DFT results

- trigonal CrF4Li (space group P3, no. 143): r²SCAN E_form -3.1 eV atom⁻¹